First-principles data

| formula | system | theory | shortest B–W interatomic distance [angstrom] | Bader-analysis charge state of the boron solute (negative = electrons gained) [e] | dilation normal to the GB plane relative to the clean GB [angstrom] |
|---|---|---|---|---|---|
| B at the [1$\bar{1}$0]-tilt Σ3 (112) coherent twin boundary in body-centered cubic W | interstitial solute, areal density 1.36 nm⁻² | r²SCAN | 2.08 | -1.30 | 0.07 |